{"formula": "amorphous ternary oxide containing indium and gallium in a mole ratio of 1 to 2", "case": "Ga atom (neighbours O at 1.81, 1.84, 1.86 and 1.87 Å; nearest metal Ga at 2.93 Å; 7.22 Å from the defect) at an O vacancy holding one H (charge 0; as H on metal; the missing O was bonded to 4 Ga; nearest metals Ga at 1.7 Å, Ga at 2.0 Å, Ga at 2.1 Å, Ga at 2.1 Å and Ga at 3.3 Å)", "xc": "HSE06 on r2SCAN geometries", "remark": "a learned potential made the glass; this form is never the stable one in HSE06", "s-projected atomic spin population (PAW sphere) [electrons]": 0.003, "p-projected spin density integrated over the atomic PAW sphere [electrons]": 0.003, "net spin of d character in the atom's projector augmented-wave sphere [electrons]": 0.001}
{"formula": "the reaction SiH3CH3* → SiH2CH3* + H* on Ni/Si-terminated NiSi(111) precovered with 1.9 acac per nm²", "case": "1.54 nm² cell, acac: acetylacetonate", "xc": "rev-vdW-DF2", "remark": "this method missed its lab check on clean surfaces' barriers", "transition-state energy relative to the adsorbed reactant [eV]": 0.25, "E_a,rev (from separately adsorbed products) [eV]": 1.22, "transition-state energy referenced to the vapor-phase reactant [eV]": -0.16}
{"formula": "bare θ-TaN(0001), ending in Ta", "case": "surface Ta atom (bonded to 3 N, and to Mo of the adsorbate; level with the adsorbate-free surface's top heavy atom) beside reacted MoCl5 (split into Cl2Mo (on Ta) and 3 × Cl (on Ta)), surface coverage 1.12 nm⁻²", "xc": "r2SCAN ΔSCF on r2SCAN+rVV10 geometries", "remark": "its lab check passed, but had no case like this; the surface is metastable, as it has a lower form; its calibration, in a metal, may not carry over; other products may be lower", "Ta 4f7/2 binding energy (referenced to the Fermi level, calibrated to one measured line) [eV]": 22.25}
{"formula": "extra Sb atom in amorphous phosphosilicate with eight Si per P", "case": "defect charge +1, energetically preferred site of each cell, arithmetic mean over cells", "xc": "r2SCAN meta-GGA", "remark": "this method missed its lab check; the glass is a bond-switching model", "first-neighbour distance of the Sb atom [Å]": 2.05}
{"formula": "transition state for the gas-phase protolysis reaction MoBr4 + HCl → MoBr3Cl + HBr", "case": "along the triplet reaction path", "xc": "ωB97X-D3(BJ)", "incipient H–Br bond distance [Å]": 2.30, "BO_Mayer(H–Br) of the forming bond": 0.10}
{"formula": "(100)-oriented Si0.5Ge0.5 with a 2×1 surface whose dimer atoms each carry one F", "case": "etch step H(g) → H (on the site's neighbour Si), with the surface's Si-Si parted (the first reaction of H• near the Ge-Si back bond of (*Ge)(*Si)(*SiF)GeF), near the site: one Si that starts bonded to Si at 2.34, Si at 2.37, Si at 2.37 and Ge at 2.40 Å, 1.22 nm² cell", "xc": "r2SCAN+rVV10", "remark": "one random arrangement of the alloy", "dipole change Δμ per cell along the outward surface normal (adsorbed-product state minus starting surface) [e Å]": -0.05}
{"formula": "O4SiZr", "sg": "#141", "case": "Al_Si, total magnetic moment 1 μB for q = 0 and 0 μB for q = -1", "xc": "HISS", "remark": "the same atoms are lower as another defect", "configuration-coordinate difference ΔQ between the q = 0 and q = -1 equilibrium geometries [amu^½ Å]": 2.58, "maximum ionic displacement between the 0 and -1 charge states [Å]": 0.20}
{"formula": "cubic diamond (C)", "case": "N_C-Sn_C, most stable configuration of each charge state", "xc": "DD-r2SCAN", "algebraically smallest eigenvalue of P_ij, the elastic dipole tensor, in the -1 charge state with E_F at the valence-band edge (positive if the crystal expands) [eV]": 28.9, "median eigenvalue of P_ij for q = -1 and E_F = E_v (positive = lattice expansion) [eV]": 49.8, "highest principal component of the elastic dipole tensor, P_max (charge state -1, Fermi level at the valence band maximum, positive for expansion of the host) [eV]": 84.0}
{"formula": "a free-standing (0001) film of 7 cation layers cut from α (corundum, R-3c) Al2O3", "case": "indexed on a 4.8 × 4.8 × 13.0 Å cell, 2×2 cell, bare, doped with 1 Y for Al per 78 Å² cell, dopants in the middle layers", "xc": "r2SCAN+rVV10", "remark": "not checked against measurements", "dopant-induced mean bond-vector change of cation layer 1 (counted from each surface and averaged over both faces) [Å]": 0.01, "dopant-induced mean bond-vector change of cation layer 2 (counted from each surface and averaged over both faces) [Å]": 0.02, "dopant-induced mean bond-vector change of cation layer 3 (counted from each surface and averaged over both faces) [Å]": 0.05, "dopant-induced mean bond-vector change of cation layer 4 (counted from each surface and averaged over both faces) [Å]": 0.11}
{"formula": "CMo2", "sg": "#60", "case": "vacancy-mediated Rh diffusion, substituting for Mo, with an Mo vacancy partner, cell setting a < c < b", "xc": "optB86b-vdW on r2SCAN geometries", "remark": "the same calculation in r2SCAN missed its lab check", "activation energy of diffusion at a fixed vacancy concentration [eV]": 2.37}
{"formula": "InGaZnO4 in the amorphous phase", "case": "O atom (bonded to 1 In, 1 Ga and 1 Zn; 3.30 Å from the defect) at an O vacancy (charge +2; the missing O was bonded to 1 In, 1 Ga and 2 Zn; nearest metals Zn at 2.2 Å, Zn at 2.4 Å, Ga at 2.5 Å, In at 2.6 Å and Ga at 3.5 Å)", "xc": "LAK on r2SCAN geometries", "remark": "such values missed their lab check; a learned potential made the glass; the sign means little, as η is near 1", "C_Q(¹⁷O) [MHz]": 4.73}
{"formula": "Pt2Si", "sg": "#139", "case": "free-standing (001) nanofilm (thickness 0.7 nm), 5-atomic-layer slab, Si termination on both surfaces, 300 K, current ∥ [110]", "xc": "PBEsol + non-self-consistent spin-orbit coupling on rescaled r2SCAN geometries", "remark": "not checked against measurements", "width-normalised ballistic conductance for a chemical potential shift of -0.2 eV [G₀/nm]": 4.73, "width-normalised ballistic conductance for a chemical potential shift of -0.1 eV [G₀/nm]": 5.39, "width-normalised ballistic conductance for a chemical potential shift of +0.1 eV [G₀/nm]": 5.78, "width-normalised ballistic conductance for a chemical potential shift of +0.2 eV [G₀/nm]": 5.86}
{"formula": "β-N4Si3", "sg": "#176", "case": "Al_Si-C_Si, total magnetic moment 0 μB for q = -1 and 1 μB for q = -2", "xc": "HSE06 hybrid DFT", "remark": "the pair isn't bound at some charges; such barriers missed their lab check, and real ones can be far lower", "classical barrier for electron capture at charge state -1 (configuration-coordinate diagram) [eV]": 0.20}
{"formula": "hydroxylated α-Al2O3(0001) with 15.3 bridging OH per nm²", "case": "reaction O-SiH2(NHtBu)* + H2O → O-SiH2(OH)* + tBuNH2 (co-reactant's ligand exchange; following O-H* + SiH2(NHtBu)2 → O-SiH2(NHtBu)* + tBuNH2; the grafted Si is bonded to one O of the surface), computational cell spanning 1.37 nm^2", "xc": "transition-state theory on r2SCAN+rVV10", "remark": "this method missed its lab check on barriers", "log10 of the number of barrier crossings per second per free site from the gas at 1 Torr and 100 °C": -4.0, "log10 of the number of barrier crossings per second per free site from the gas at 1 Torr and 200 °C": -2.9, "log10 of the number of barrier crossings per second per free site from the gas at 1 Torr and 300 °C": -2.1, "log10 of the number of barrier crossings per second per free site from the gas at 1 Torr and 400 °C": -1.6, "base-10 logarithm of the forward reaction rate constant (s⁻¹) from the adsorbed complex at 100 °C": -1.9, "base-10 logarithm of the forward reaction rate constant (s⁻¹) from the adsorbed complex at 200 °C": 0.9}
{"formula": "the gas-phase reaction MoH2Cp2 + Si(NH2)(OSiH3)3 → MoH(NHSi(OSiH3)3)Cp2 + H2", "case": "second reactant: a molecular model of an amino group on oxide; surface modeled: silicon oxynitride", "xc": "transition-state theory with Eckart tunneling on r2SCAN-D4//ωB97X-D3(BJ)", "remark": "not checked against measurements", "log10 of the bimolecular rate constant in cm³/(molecule·s) at 100 °C (high-pressure limit)": -46.7, "log10 of the bimolecular rate constant in cm³/(molecule·s) at 200 °C (high-pressure limit)": -40.6, "log10 of the bimolecular rate constant in cm³/(molecule·s) at 300 °C (high-pressure limit)": -36.5, "log10 of the bimolecular rate constant in cm³/(molecule·s) at 400 °C (high-pressure limit)": -33.6}
{"formula": "CoH(PF3)4* → Co(PF3)4* + H* on Co/Si-terminated CoSi(100) with 2.6 preadsorbed PF3 per nm²", "case": "periodic surface cell of 1.56 square nanometres", "xc": "rev-vdW-DF2", "remark": "this method missed its lab check on clean surfaces' barriers; the clean surface's value is doubtful", "coverage-induced shift of the transition-state energy from its clean-surface value, both relative to the gas phase [eV]": 0.29}
{"formula": "amorphous In-Ga-Zn oxide (In:Ga:Zn = 1:3:6)", "case": "O atom (bonded to 2 Ga and 1 Zn; 3.02 Å from the defect) at an O vacancy (charge 0; the missing O was bonded to 2 Ga and 2 Zn; nearest metals Ga at 1.5 Å, Zn at 1.6 Å, Zn at 2.3 Å, Ga at 2.7 Å and Ga at 3.5 Å)", "xc": "r2SCAN meta-GGA", "remark": "such values missed their lab check; a learned potential made the glass", "C_Q(¹⁷O) [MHz]": 5.58, "quadrupolar asymmetry parameter η_Q": 0.65}
{"formula": "[Bi(H3SiO4)2(H2O)3]⁺ in aqueous solution", "case": "roughly square pyramidal, singlet, ligand bound by 2 O, protonated at O ×6; ligand, in any protonation state: silicate", "xc": "B3LYP-D4/C-PCM with no outer waters", "highest normal-mode frequency (harmonic) [1/cm]": 3817}
{"formula": "amorphous ternary oxide containing indium and zinc in a mole ratio of 5 to 1", "case": "10 O atoms (those within 4 Å of the defect) at interstitial H (charge -1; as H on metal; nearest metals Zn at 1.7 Å, In at 2.2 Å, In at 2.4 Å, Zn at 3.1 Å and In at 3.1 Å)", "xc": "r2SCAN meta-GGA", "remark": "not checked against measurements; a learned potential made the glass; usually not the lowest form at this charge; includes a lasting rearrangement of the glass; without the cell's charged background, about 0.2 eV higher per unit of positive charge", "initial-state contribution to the mean oxygen 1s binding-energy shift from the same atoms in the absence of the defect [eV]": 0.02}
{"formula": "a-Ta2O5 functionalized with OH at 4.7 groups/nm²", "case": "C atom (in C8H19N2Ta; bonded to 3 H and C; one of 5 alike) of the adsorbed product of the step O-H* + O-Ta(NtBu)(NEt2)2* → (O)2Ta(NtBu)(NEt2)* + HNEt2 (earlier: Ta(NtBu)(NEt2)3 binds at O-H and loses NEt2 as HNEt2), surface coverage 0.79 nm⁻²", "xc": "PBEsol ΔSCF on r2SCAN+rVV10 geometries", "remark": "not checked against measurements; one small patch, and a learned potential made the glass; the surface is metastable, as it has a lower form; the product may have lower forms", "core-level C 1s binding-energy shift (relative to C bonded to 3 H and C in gaseous Ta(NtBu)(NEt2)3, C-C 1.53 Å) [eV]": -0.63}
{"formula": "polar orthorhombic (Pca21) Hf0.5Zr0.5O2 with Sn on 6.25% of the cation sites", "case": "(111) film at +2% biaxial strain, one quasi-random Hf15Zr15Sn2O64 cell, single domain, axis 1 the long one and 3 along the polarization as counted from fluorite", "xc": "r2SCAN meta-GGA", "remark": "not checked against measurements", "piezoelectric strain coefficient d33,f of a clamped thin film, normal to the film plane [pm/V]": -2.67}
{"formula": "Mo-on-Al substitution near the interface between an amorphous Al2O3 overlayer and a MoS2 monolayer", "case": "distance to interface 1 = 2.9 Å, in a-Al2O3, O coordination number 4", "xc": "r2SCAN+rVV10", "remark": "one site in one model; shallow levels aren't counted", "ground-state charge for an electron chemical potential at the VBM of monolayer MoS2 [e]": 2, "most stable charge state for E_F at the CBM of single-layer MoS2 [e]": 1}
{"formula": "zinc-blende GaAs", "sg": "F-43m", "case": "Ga on As's site next to interstitial H, charge -1, Cs symmetry", "xc": "r2SCAN meta-GGA", "remark": "the cell may be too small", "mean H–Ga distance over 2 neighbors of the defect H atom in a 64-site cell with one k-point [Å]": 1.645, "net spin magnetic moment [μ_B]": 0}
{"formula": "one argon atom introduced into the amorphous Ta2N structure", "case": "in one cell, at the highest saddle of the easiest endless path, with nearby atoms Ta 2.42, Ta 2.44, Ta 2.51, N 2.58, N 2.59, N 2.61, Ta 2.72, Ta 3.01, Ta 3.01 Å away, without zero-point energy", "xc": "RPBE on rescaled r2SCAN geometries", "remark": "not checked against measurements; a most stable site has a host atom moved to another place, and a lower one may have been missed; for H in metallic glasses such barriers are mostly above the measured ones; a learned potential made the glass", "E_a for diffusion [eV]": 4.47}